{"formula": "tetragonal BaIn₂Te₄", "sg": "P4/nbm", "xc": "r²SCAN+D4", "formation energy per atom [eV atom⁻¹]": -0.97}